Simulation summary

crystal & case & theory & remark & Maxwellian electron-impact ionization rate coefficient at Te = 2 eV [m³/s] & Maxwellian electron-impact ionization rate coefficient at Te = 3 eV [m³/s] & Maxwellian electron-impact ionization rate coefficient at Te = 5 eV [m³/s] & Maxwellian electron-impact ionization rate coefficient at Te = 10 eV [m³/s] \\
\hline
gaseous WO(NH2)2 & name: diamidooxotungsten & binary-encounter-Bethe (BEB) theory on Hartree-Fock orbitals with an ωB97M-V threshold & not checked against measurements; Hartree-Fock's electronic state may differ from DFT's & 8.2e-16 & 4.2e-15 & 2e-14 & 8.7e-14 \\
gaseous ZnI2 & name: zinc diiodide & binary-encounter-Bethe (BEB) theory on Hartree-Fock orbitals with an ωB97M-V threshold & not checked against measurements & 6.9e-16 & 5e-15 & 2.8e-14 & 1.2e-13 \\
gaseous InEt & name: ethylindium & binary-encounter-Bethe (BEB) theory on Hartree-Fock orbitals with an ωB97M-V threshold & not checked against measurements & 1e-15 & 5e-15 & 2.2e-14 & 8.9e-14 \\
gaseous EtOH & name: ethanol & binary-encounter-Bethe (BEB) theory on Hartree-Fock orbitals with an ωB97M-V threshold & not checked against measurements & 8.9e-17 & 8.9e-16 & 7e-15 & 4.2e-14 \\